Simulation summary

With transition-state theory on HSE06-D3(BJ)//r²SCAN+rVV10, we obtain for the reaction [C6H6N]* + MoO2Cl2 → Cl* + [C6H6N]MoO2Cl at a full inhibitor layer of aniline (bound by aniline + NH2* → C6H6N* + NH3; 3.8 per nm²) on aminated m-HfO2(001) with 3.8 bridging NH2/nm² and 3.8 bridging OH/nm² (lateral cell area 1.06 nm², under 10 Pa of gas) (remark: not checked against measurements; an unconfirmed saddle; the slab has a lower form; with estimated vibrations) an activation energy for reaction out of the adsorbed state from the Arrhenius equation at 400 °C of 1.22 eV, a log10 k_fwd (k_fwd in s⁻¹, adsorbed reactant) at 400 °C of 2.7, a log10(k_rev/s⁻¹) at 400 °C of 5.8 and a log10 of the reaction probability at 400 °C of -9.4.
Calculations on the reaction MoO2Br2 → MoO2Br* + Br* at a full inhibitor layer of (dimethylamino)trimethylsilane (bound by SiMe3(NMe2) → SiC5H14N* + ½ H2; 2.0 per nm²) on bare W(110) surface (lateral cell area 1.48 nm², under 10 Pa of gas) with transition-state theory on optB88-vdW//r²SCAN+rVV10 (remark: not checked against measurements; a higher saddle may lie on the way; with estimated vibrations) yield an activation energy for reaction out of the adsorbed state from the Arrhenius equation at 400 °C of 0.43 eV, a log10 k_fwd (k_fwd in s⁻¹, adsorbed reactant) at 400 °C of 10.0, a log10(k_rev/s⁻¹) at 400 °C of 11.6 and a log10 of the site-normalized forward reaction rate in s⁻¹ at 400 °C, treating the reaction as irreversible of 4.1.
Calculations on the reaction Ru(EtCp)2 → C14H17Ru* + H* (by C-H scission; Ru(EtCp)2 = bis(ethylcyclopentadienyl)ruthenium) at a full inhibitor layer of (3-aminopropyl)triethoxysilane (bound by APTES → SiC9H22NO3* + ½ H2; 1.3 per nm²), less one molecule per cell, on bare Ru(0001) surface (lateral cell area 1.57 nm², under 10 Pa of gas) with transition-state theory on r²SCAN+rVV10 (remark: not checked against measurements; a higher saddle may lie on the way; with estimated vibrations) yield an activation energy for reaction out of the adsorbed state from the Arrhenius equation at 250 °C of 0.23 eV, a log10 of the pre-exponential factor for the reaction from the adsorbed state in s⁻¹ at 250 °C of 13.1, a log10 k_fwd (k_fwd in s⁻¹, adsorbed reactant) at 250 °C of 10.9, a log10(k_rev/s⁻¹) at 250 °C of 7.0 and a log10 of the reaction probability at 250 °C of 0.0.
With transition-state theory on optB88-vdW//r²SCAN+rVV10, we obtain for the reaction MoOCl4 → MoOCl4(Cl)* (in which the surface's Si-Cl bond parts, with what it took from the surface in brackets) on α-cristobalite SiO2(101) surface with 4.9 Cl atoms per nm² (lateral cell area 1.63 nm², under 10 Pa of gas) (remark: r2SCAN+rVV10 missed its lab check on sticking probabilities) an activation energy for reaction out of the adsorbed state from the Arrhenius equation at 250 °C of 1.34 eV, a log10 k_fwd (k_fwd in s⁻¹, adsorbed reactant) at 250 °C of -1.5, a log10(k_rev/s⁻¹) at 250 °C of 1.4 and a log10 of the site-normalized forward reaction rate in s⁻¹ at 250 °C, treating the reaction as irreversible of -9.4.
Calculations on the reaction Ru(tmm)(CO)3 → Ru(tmm)(CO)2* + CO* (Ru(tmm)(CO)3 = tricarbonyl(trimethylenemethane)ruthenium) at a full inhibitor layer of benzoic acid (bound by PhCOOH → C7H5O2* + ½ H2; 5.6 per nm²), less one molecule per cell, on clean TiN(100) (lateral cell area 1.78 nm², under 10 Pa of gas) with transition-state theory on r²SCAN+rVV10 (remark: not checked against measurements; from a constrained structure, not a true saddle; other bonds change too; with estimated vibrations) yield an activation energy for reaction out of the adsorbed state from the Arrhenius equation at 250 °C of 3.99 eV, a log10 of the pre-exponential factor for the reaction from the adsorbed state in s⁻¹ at 250 °C of 11.3, a log10 k_fwd (k_fwd in s⁻¹, adsorbed reactant) at 250 °C of -27.1 and a log10 of the reaction probability at 250 °C of -41.7.
With transition-state theory on optB88-vdW//r²SCAN+rVV10, we obtain for the reaction MoO2(acac)2 → C10H13MoO6* + H* (by C-H scission; MoO2(acac)2 = bis(acetylacetonato)dioxomolybdenum) on bare Cu(111) surface (lateral cell area 1.48 nm², under 10 Pa of gas) (remark: r2SCAN+rVV10 missed its lab check on sticking probabilities; from a constrained structure, not a true saddle; with estimated vibrations) an activation energy for reaction out of the adsorbed state from the Arrhenius equation at 250 °C of 0.93 eV, a log10 k_fwd (k_fwd in s⁻¹, adsorbed reactant) at 250 °C of 2.5, a log10(k_rev/s⁻¹) at 250 °C of 5.9 and a log10 of the reaction probability at 250 °C of -1.7.